When the band of the bend of OH bonded to Si (the lower in wavenumber of 2 such; one mode per cell) at the reacting site after the step Mg-O-H* + Hf(NMe2)4 → Mg-O-Hf(NMe2)3* + HNMe2 (earlier: MgCp2 binds at O-H and loses Cp as CpH, then H2O replaces the grafted group's Cp with OH, releasing CpH) on α-cristobalite SiO2(101) with 4.9 single silanols per nm² (1.6 nm² cell) is calculated with DFT-PBEsol (remark: not checked against measurements; the product may have lower forms; rough, from few k-points), the per-cell infrared absorption intensity summed over x and y in the surface plane is 170 km/mol.

We ran DFT-PBEsol on the band of the rock of SiH3 bonded to Ge (mixed with the rock of SiH3 bonded to Si; 2 modes per cell) at the reacting site after the step Si2H6(g) → SiH3* + SiH3* (at two bonded surface atoms (bare Si and bare Ge)) on (110)-oriented silicon with hydrogen surface termination outside the reaction site (1.3 nm² supercell) (remark: not checked against measurements; the product may have lower forms; rough, from few k-points) and found that its per-cell infrared absorption intensity summed over x and y in the surface plane is 0.5 km/mol.

When the band of the rock of CH3 bonded to N (mixed with the antisymmetric N-C stretch of CH3 bonded to N; the 4th highest in wavenumber of 4 such; one mode per cell) at the reacting site after the step N-H* + SiMe2(NMe2)2 → N-SiMe2(NMe2)* + HNMe2 on β-Si₃N₄(0001) covered with NH₂ (6.0 nm⁻²) and NH (6.0 nm⁻²) (1.5 nm² supercell) is calculated with rev-vdW-DF2 (remark: not checked against measurements; the product may have lower forms), the IR intensity per cell with the field normal to the surface is 0.2 km/mol.

We ran DFT-PBEsol on the band of the In-O stretch of OH bonded to Ga and In (mixed with the Ga-O stretch of OH bonded to Ga and In; one mode per cell) at the reacting site after the step O-H* + AlMe3 → O-AlMe2* + CH4 on InGaZnO₄ (amorphous, surface OH: 6.9 nm⁻²) (1.2 nm² supercell) (remark: not checked against measurements; one small patch, and a learned potential made the glass; the product may have lower forms; less sure, as it couples to atoms that were held) and found that its IR intensity per cell with the field normal to the surface is 1.9 km/mol.